Computed values

transition-state theory on optB88-vdW//r2SCAN+rVV10 (no better than guessing on published processes) gives the initial uptake of PH3 with no inhibitor on clean Si(100)-p(2×2) with buckled dimers vs. amorphous Al2O3 with 7.2 OH/nm² (partial pressure of the precursor: 10 Pa) (remark: r2SCAN+rVV10 missed its lab check on sticking probabilities; first steps on ideal surfaces, not a film's selectivity; one patch of a glass that a learned potential made; the limits are for a further step that takes 1 s or no time; the slab has a lower form; this approach missed its lab check on selectivity; uptake on bare Si may be too low) a lower limit of log10 of the uptake rate on bare Si over that on Al2O3 (400 °C) of 7.5, a lower limit of log10 of the uptake rate on bare Si over that on Al2O3 (500 °C) of 4.8, a lower limit of log10 of the uptake rate on bare Si over that on Al2O3 (600 °C) of 2.7, a upper limit of log10 of the uptake rate on bare Si over that on Al2O3 (400 °C) of 17.3, a upper limit of log10 of the uptake rate on bare Si over that on Al2O3 (500 °C) of 15.9 and a upper limit of log10 of the uptake rate on bare Si over that on Al2O3 (600 °C) of 14.4.